According to SevenNet-0 (machine-learned potential), NbZrPbNaO6 [F-43m] has an enthalpy of formation of -2.42 eV per atom. At the DFT (PBE) level, SnTiSr2O6 [P4/mmm] (remark: doubtful: it includes the strain energy of another functional's geometry) shows an enthalpy of formation of -2.63 eV per atom. According to LAK, ordered Hf0.75Zr0.25O2 [C222] has an enthalpy of formation of -3.91 eV per atom. At the r2SCAN+D3(BJ) level, ZrSSe [P2/m] shows an enthalpy of formation of -1.73 eV per atom. At the DFT (PBE) level, Fe6Al2C [P4/mmm] shows an enthalpy of formation of -0.20 eV per atom. According to SevenNet-l3i5+D3(BJ) (machine-learned potential), In2La2N3F3 [Pm] has an enthalpy of formation of -1.78 eV per atom. Measurements on ZnS (phase not stated) find a formation enthalpy of -206 kJ/mol (298 K). At the r2SCAN+rVV10 level, 15R-zinc sulfide (input structure: variant 2 in space group R3m) (remark: doubtful: it includes the strain energy of another functional's geometry) shows an enthalpy of formation of -1.01 eV per atom. According to r2SCAN meta-GGA, InBNP [Amm2] (remark: doubtful: it includes the strain energy of another functional's geometry) has an enthalpy of formation of 0.56 eV per atom. At the r2SCAN meta-GGA level, ZrSiC2 [R3m] shows an enthalpy of formation of -0.10 eV per atom. At the DFT (PBE) level, LaMnAl2 [P4/mmm] (remark: doubtful: it includes the strain energy of another functional's geometry) shows an enthalpy of formation of -0.15 eV per atom. At the DFT (PBE) level, Ru2Ir [I4/mcm] shows an enthalpy of formation of 0.40 eV per atom. At the DFT (PBE) level, ZrGeSi2O8 [Pm] shows an enthalpy of formation of -2.40 eV per atom. At the PW91 level, Au6K4S5 [P31m] shows an enthalpy of formation of -0.64 eV per atom. At the optB88-vdW level, ordered PbSi0.5Ge1.5 [P3m1] (remark: doubtful: it includes the strain energy of another functional's geometry) shows an enthalpy of formation of 0.33 eV per atom. At the MACE-MPA-0 (machine-learned potential) level, NbZrO4 [Pmc2_1] shows an enthalpy of formation of -2.99 eV per atom. At the PET-MAD-S 1.6 (machine-learned potential) level, ordered Hf0.25Zr0.375Ti0.375Si [Pmm2] shows an enthalpy of formation of -0.52 eV per atom. At the DFT-LDA level, AlB7P8 [Pmm2] (remark: doubtful: it includes the strain energy of another functional's geometry) shows an enthalpy of formation of 0.10 eV per atom. At the r2SCAN meta-GGA level, SrZnHf2O6 [P4/mmm] (remark: doubtful: it includes the strain energy of another functional's geometry) shows an enthalpy of formation of -2.98 eV per atom. At the PBE+U level, LiNiTiO4 [C2/c] shows an enthalpy of formation of -2.36 eV per atom. According to DFT (PBE), ordered Sn0.25Ge0.75S0.25Se0.75 [R3m] has an enthalpy of formation of -0.26 eV per atom. As measured, SrCl2 (Fm-3m) has a formation enthalpy of -828.9 kJ/mol (cubic, 298 K). At the PBE+D2 level, fluorite-type SrCl2 [Fm-3m] shows an enthalpy of formation of -2.63 eV per atom. At the DFT (PBE) level, ordered Hg0.5Cd0.5S0.75Se0.25 [P3m1] shows an enthalpy of formation of -0.37 eV per atom. At the PET-OMat-S (machine-learned potential) level, tetracobalt nitride [Pm-3m] shows an enthalpy of formation of 0.05 eV per atom. According to DFT (PBEsol), NaLiBi2O6 [R3] has an enthalpy of formation of -1.16 eV per atom.